First-principles data

At the r2SCAN level, HfPd6Zn (P4/mmm) shows a nearest neighbours (Pd–Zn) of 2.75 Å, a nearest neighbours (Pd–Pd) of 2.77 Å and a nearest neighbours (Hf–Pd) of 2.78 Å. At the r2SCAN+rVV10 level, SbSe4U (C2/m) shows a nearest neighbours (U–Se) of 2.72 Å and a nearest neighbours (Sb–Se) of 2.85 Å. According to r2SCAN+rVV10, BSCCO-2212 (Bi2CaCu2O8Sr2) (Ccc2) has a nearest neighbours (Cu–O) of 1.90 Å, a nearest neighbours (Bi–O) of 2.01 Å, a nearest neighbours (Ca–O) of 2.45 Å and a nearest neighbours (Sr–O) of 2.55 Å. According to r2SCAN, BiRh2Sc (Fm-3m) has a nearest neighbours (Rh–Bi) of 2.83 Å and a nearest neighbours (Sc–Rh) of 2.83 Å. At the r2SCAN+U level, Cr3Li2O14P4 (P-1) shows a nearest neighbours (P–O) of 1.50 Å, a nearest neighbours (Li–O) of 1.99 Å and a nearest neighbours (Cr–O) of 2.02 Å. At the r2SCAN level, Ca5Mo2N7 (P-1) shows a nearest neighbours (Mo–N) of 1.81 Å and a nearest neighbours (Ca–N) of 2.35 Å. At the r2SCAN level, Zr6Fe2Al (Immm) shows a nearest neighbours (Fe–Fe) of 2.34 Å, a nearest neighbours (Zr–Fe) of 2.61 Å, a nearest neighbours (Fe–Al) of 2.82 Å and a nearest neighbours (Zr–Al) of 2.91 Å. At the r2SCAN level, Cr2NiPt9 (P4/mmm) shows a nearest neighbours (Ni–Pt) of 2.73 Å, a nearest neighbours (Pt–Pt) of 2.73 Å and a nearest neighbours (Cr–Pt) of 2.74 Å. At the r2SCAN+rVV10 level, C11H11BF2O3S (P-1) shows a nearest neighbours (C–H) of 1.08 Å, a nearest neighbours (C–O) of 1.30 Å, a nearest neighbours (B–F) of 1.38 Å, a nearest neighbours (C–C) of 1.38 Å and a nearest neighbours (C–S) of 1.73 Å. At the r2SCAN+rVV10 level, Ba2Bi2S5 (C2/m) shows a nearest neighbours (Bi–S) of 2.76 Å and a nearest neighbours (Ba–S) of 3.08 Å. According to r2SCAN, Sr3Re2O9 (R-3m) has a nearest neighbours (Re–O) of 1.83 Å and a nearest neighbours (Sr–O) of 2.60 Å. At the r2SCAN level, AgBaCaZn (F-43m) shows a nearest neighbours (Ba–Ag) of 3.38 Å, a nearest neighbours (Ba–Zn) of 3.38 Å and a nearest neighbours (Ca–Ag) of 3.38 Å. At the r2SCAN level, Al12Mn7 (P-1) shows a nearest neighbours (Mn–Al) of 2.52 Å. At the r2SCAN+rVV10 level, Br3PdS (C2/c) shows a nearest neighbours (S–S) of 1.90 Å, a nearest neighbours (Pd–S) of 2.40 Å and a nearest neighbours (Pd–Br) of 2.42 Å. According to r2SCAN, Cu4Pd7Ti (P-3m1) has a nearest neighbours (Cu–Cu) of 2.48 Å, a nearest neighbours (Ti–Pd) of 2.49 Å and a nearest neighbours (Pd–Cu) of 2.55 Å. According to r2SCAN+U, CaFe7MnO24Sr7 (R3m) has a nearest neighbours (Fe–O) of 1.89 Å, a nearest neighbours (Mn–O) of 1.91 Å, a nearest neighbours (Ca–O) of 2.65 Å and a nearest neighbours (Sr–O) of 2.70 Å.